{"compound": "WSi2C3", "space_group": "P3m1", "method": "DFT-PBEsol", "mean density of states in a window of roughly ±0.2 eV centred on EF [states/eV per atom]": 0.265}
{"compound": "SnHgSeTe", "space_group": "Pm", "system": "biaxially strained by -1.6% in the (100) plane", "method": "rVV10", "remark": "doubtful: the k-mesh, or the interpolation on it, may be too coarse", "mean density of states in a window of roughly ±0.2 eV centred on EF [states/eV per atom]": 0.417}
{"compound": "SnGe7", "space_group": "R3m", "system": "biaxially strained by +3% in the (0001) plane", "method": "GFN1-xTB (tight binding)", "mean density of states in a window of roughly ±0.2 eV centred on EF [states/eV per atom]": 0.071, "E(ε) − E(0) [meV per atom]": 15.76, "average of the two in-plane principal stresses (tension taken as positive) [GPa]": 3.163}
{"compound": "Hg2AsBr", "space_group": "R3m", "system": "on the lattice of Hg2AsCl", "method": "PW91", "mean density of states in a window of roughly ±0.2 eV centred on EF [states/eV per atom]": 0.103}
{"compound": "La3Si2", "space_group": "P4/mbm", "system": "biaxially strained by -2.4% in the (001) plane", "method": "DFT (LDA)", "mean density of states in a window of roughly ±0.2 eV centred on EF [states/eV per atom]": 1.089, "E(ε) − E(0) [meV per atom]": 12.03, "average of the two in-plane principal stresses (tension taken as positive) [GPa]": -3.187}
{"compound": "Hf2V", "space_group": "P-3m1", "system": "at p = 1 GPa", "method": "DFT-PBE", "mean density of states in a window of roughly ±0.2 eV centred on EF [states/eV per atom]": 1.031}
{"compound": "A15 Mo3Ga", "space_group": "Pm-3n", "method": "rSCAN", "mean density of states in a window of roughly ±0.2 eV centred on EF [states/eV per atom]": 0.428}
{"compound": "GePb3C4", "space_group": "R3m", "method": "SCAN", "mean density of states in a window of roughly ±0.2 eV centred on EF [states/eV per atom]": 0.157}